ordered CrZr0.5Ti0.5N2 (Pmm2) (+0.5% [010] uniaxial strain) was studied in DFT-PBEsol, where its maximum first-shell bond length around nitrogen equals 2.206 angstrom and its strain averaged over the two transverse directions equals -0.083 %.
ordered Ge0.5Si0.5P (P3m1) was studied in GLLB-SC, where its calculated minimum direct band gap equals 1.954 eV.
Within DFT-HSE06, TiGeSiO6 (P2) (-3% biaxial (001) strain at constant perpendicular cell length) is found to have a calculated minimum direct band gap of 6.413 eV.
Within DFT (LDA), Mg2NCl (R-3m) (remark: doubtful) is found to have a hole conductivity effective mass (directional harmonic mean) of 0.626 m_e.
NbMnGe (P-62m) was studied in LAK, where its density of states within about 0.2 eV of the Fermi energy equals 0.489 states/eV per atom, its spin polarization P close to the Fermi level equals 14.46 % and its max. atomic spin moment m_s equals 3.339 μB.
Within DFT-PBE, Co5Cu (P-6m2) (-1.5% biaxial strain in the (0001) plane) is found to have a total magnetic moment per atom of 1.31 Bohr magnetons per atom.
Within PET-OMAD-S+D3(BJ) (machine-learned potential), MoSSe (P-6m2) (P-6m2-ordered, unlike-pair fraction 30%) is found to have a V/N of 17.4 Å³/atom.
Within PET-OMat-S (machine-learned potential), IrRhNiAl3 (P4mm) is found to have a Hill-averaged shear modulus G_H of 86.08 GPa, a VRH Young's modulus of 224.4 GPa, a single-crystal elastic constant C11 of 287.1 GPa, a single-crystal elastic constant C12 of 126.2 GPa, a single-crystal elastic constant C13 of 161.8 GPa and a single-crystal elastic constant C33 of 237.4 GPa.